Task: estimate the PBEsol result for ordered Sn₀.₅Si₀.₅O₂(100) (P4̄2₁m) (t_film = 4.5 Å).
Answer: surface energy 0.6 J/m2

Q: What does LDA give for Ga substituting for Si (site 3 of 3) in TaSiC₂ (P3m1) (sublattice concentration 1/9)?
A: The density of states within about 0.4 eV of the Fermi energy is 0.312 states/eV per atom.

Q: What does PBE+D3(BJ) give for neutral F in an interstitial position in 2H-tungsten diselenide (24-atom simulation cell)?
A: The displacement d_max of the most displaced host atom is 0.977 Å.

Q: What does r2SCAN+D3(BJ) give for a freestanding sheet of ordered GaSe₀.₅S₀.₅ (P6₃mc) (thickness 1 layer) (remark: doubtful)?
A: The ionization potential (IP) is 6.2 eV.